Calculated properties

[DFT-HSE06] VIr8, (110) film, about 11 Å thick ({100} on the underlying cubic axes), with Cu for the outermost Ir (remark: doubtful): D(E) averaged from about 0.2 eV below to about 0.2 eV above E_F = 0.547 states/eV per atom
[DFT-HSE06] GdF3 (space group Pnma), (100) surface, 9.8 Å film: largest local magnetic moment (spin contribution) = 6.846 μ_B
[DFT-r2SCAN] Ru₄Ir₄Co (space group I4/mmm, no. 139), (110) surface, t_film = 11.3 Å (remark: doubtful: it includes the strain energy of another functional's geometry): surface energy γ = 3.38 J/m2
[SG4] Rh₂B (space group Pnma, no. 62), (010) surface, t_film = 5.7 Å: E_vac − E_F = 4.86 eV
[DFT-PBEsol] Pd₆InBi₂ (space group P6̄2m, no. 189), (101̄0) surface, t_film = 19.5 Å: E_vac − E_F = 4.44 eV
[DFT-HSE06] MgCd₂SSe₂ (space group Immm, no. 71): calculated maximum bandgap in the neighbourhood of the Fermi energy = 1.095 eV, calculated energy gap between occupied and unoccupied states = 1.095 eV
[DFT-r2SCAN] ordered Hf₀.₂₅Zr₀.₇₅N (space group P4/mmm, no. 123), F dopant on a N site (next to 6 Zr), 1 of 16 replaced: substitutional energy = 0.62 eV
[DFT-HSE06] SrZnSn2 (space group P21/m), (110) surface, 9.8 Å film (remark: doubtful: the cells may differ in a second way, such as a distortion that only some of them made, so their differences needn't come from the stated change): D(E) averaged from about 0.2 eV below to about 0.2 eV above E_F = 0.288 states/eV per atom
[TM] Cd2HgS3 (space group Cmc21), (010) surface, 7.2 Å film (remark: doubtful: it includes the strain energy of another functional's geometry): surface energy γ = 0.33 J/m2
[DFT-r2SCAN] SnPtS₂Te₂ (space group Imm2, no. 44): volume per atom = 26.7 Å³/atom
[PET-MAD-S 1.6 (machine-learned potential)] CuNiIrS₄ (space group Imma, no. 74), Rh dopant on an Ir site, 1 of 4 replaced: substitutional energy = -0.30 eV
[DFT-r2SCAN] B₄NP₂As (space group Cm, no. 8): a = 5.755 Å, unit-cell parameter b = 3.015 Å, unit-cell parameter c = 10.57 Å
[optB88-vdW] Mg₂ZrO₄ (space group C2/m, no. 12), neutral Zr vacancy defect, 42-site supercell: net spin magnetization integrated over the cell = 3.999 μ_B, largest local magnetic moment (spin contribution) = 0.618 μ_B
[EAM (force field)] TaW₄Mo (space group P3̄m1, no. 164), (112̄0) surface, t_film = 11.2 Å: surface energy γ = 2.40 J/m2
[DFT-r2SCAN] MgLaPd2 (space group R-3m), (10-10) surface, 7.8 Å film: surface energy γ = 1.12 J/m2
[DFT-HSE06] ordered Hg₀.₄Zn₀.₆Te (space group Cm, no. 8), neutral Te self-interstitial, 30-atom cell, chemical potentials of the pure elements (remark: doubtful: it includes the strain energy of another functional's geometry): formation energy = 2.06 eV